Simulation summary

Compound, Symmetry, Theory, Remark, Compression modulus [GPa]
tetragonal NbVIr2, P4/mmm, PBEsol, -, 292
MgZn3S3Te, P3m1, PET-MAD-S 1.6 (machine-learned potential), -, 62
orthorhombic Ti3Fe6In2Ga, Immm, r2SCAN, doubtful, 117
cubic Ag3PSe4, P-43m, PBEsol, -, 58
AuAgSn, F-43m, PBEsol, -, 91
monoclinic Ba2TcH7, Cm, r2SCAN, -, 38
monoclinic Sr2Zn2In2GaPb3, C2, PBEsol, -, 42
ScZr2, I4/mmm, vdW-DF2, -, 74
orthorhombic TaW2Mo, Immm, HSE06, -, 290
Hg2SSe, Pmc21, PET-OMat-S+D3(BJ) (machine-learned potential), -, 51
Rb5AgSOTe, P4mm, SevenNet-l3i5 (machine-learned potential), -, 15
orthorhombic Ag2SiS3, Cmc21, MACE-MPA-0 (machine-learned potential), -, 50
tetragonal Ti4MoCu3, P4/mmm, MACE-MPA-0 (machine-learned potential), -, 127
orthorhombic ordered KNa0.5Li0.5ZnS2, C222, PBEsol, -, 30
tetragonal PtNiAl2, I-4m2, PBEsol, -, 186
hexagonal ordered Ba0.875Ca0.125O, P-6m2, rigid-ion Morse (force field), -, 59